{"formula": "cyclo-CCHCHCHCH/CoAl(110) (Al/Co termination)", "xc": "RPBE//rev-vdW-DF2", "remark": "the same calculation in rev-vdW-DF2 missed its lab check", "ΔE_form (ref. CH4(g) and H2(g)) [eV]": 7.21}
{"formula": "ferroelectric Pca2_1 Hf0.5Zr0.5O2(001) film sandwiched between Ti-terminated TiN(111) electrodes under short-circuit conditions", "case": "8 cation planes thick, ordered alloy, rock-salt TiN strained to fit the film, abrupt single-domain model, polarization counted from cubic fluorite, polarized from bottom to top, with one O vacancy between cation planes 7 and 8 from the bottom, on a site that is fourfold in the bulk, one per 79 Å², neutral cell", "xc": "LDA on r²SCAN+rVV10 geometries", "remark": "not checked against measurements; the film became distorted at an interface", "uncorrected vacancy formation energy referenced to O2 at 0 K [eV]": 5.97}
{"formula": "As dangling bond (back-bonds to one As, one Ga and one In) near Al2O3 on In0.5Ga0.5As(001) with an As-terminated surface", "case": "1.4 Å into the In0.5Ga0.5As from interface 2, the lower As-terminated (001) face of In0.5Ga0.5As against Al2O3, total charge 0, reaction: among the atoms of As• + H2O, a step that breaks O-H and forms As-H", "xc": "RPBE", "remark": "one path at one site in one model; a more direct path may be much lower; not checked against measurements", "reverse activation energy [eV]": 0.27}
{"formula": "Zr", "sg": "P63/mmc", "case": "Al migration by the vacancy mechanism, on Zr's site, paired with a vacancy of Zr", "xc": "optB86b-vdW on r²SCAN geometries", "remark": "the same calculation in r2SCAN missed its lab check on differences between solutes", "diffusion activation energy at the equilibrium vacancy concentration [eV]": 3.19, "Ea for diffusion at constant cv [eV]": 1.03}
{"formula": "SiF2(a) → SiF(a) + F(a) on the Mo(110) surface with a preadsorbed oxygen density of 10.7 atoms/nm²", "case": "supercell area of 1.12 nm²", "xc": "RPBE//rev-vdW-DF2", "remark": "the layer has a lower arrangement that the search missed; the layer rearranges into a higher form than its reference, and a lower one may exist; any barrier to entering the layer is left out", "ETS relative to the gas-phase reactant [eV]": -0.19}
{"formula": "amorphous In-Ga-O with In:Ga = 1:1", "case": "O atom (bonded to 1 In and 2 Ga at 1.83 to 2.10 Å), defect-free quenched configuration #1", "xc": "r2SCAN meta-GGA", "remark": "such values missed their lab check; a learned potential made the glass", "¹⁷O quadrupole coupling constant (C_Q) [MHz]": 3.35, "η (EFG)": 0.80}
{"formula": "gas-phase reaction Si(CH3)3(N(C(CH3)(NCH3))(CH3)) → HMe-amd + Si(CH2)(CH3)2", "case": "HMe-amd: N,N'-dimethylacetamidine", "xc": "RPBE//PBE0-D3(BJ)", "remark": "not checked against measurements", "ΔH_rxn at 298 K [kJ/mol]": 198.4}
{"formula": "wurtzite GaN with La on 16.7% of the cation sites", "case": "(0001) film at -2% biaxial strain, one quasi-random Ga40La8N48 cell, uniform polarization reversal through the layered hexagonal structure", "xc": "GGA-PBEsol", "remark": "not checked against measurements", "energy barrier to polarisation reversal, ΔEb [meV per formula unit]": 448.0, "reaction energy of polarization switching, E_final − E_initial, without dopant rearrangement [meV per formula unit]": 10.6, "spontaneous polarization Ps (half the switched charge along c) [μC/cm²]": 128.6}